Simulation summary

crystal & space group & case & theory & molecular-field Néel point from a linear-response calculation [K] \\
\hline
CoRbO2 & Ama2, no. 40 & transition: Néel & r²SCAN linear response, mean field & 836 \\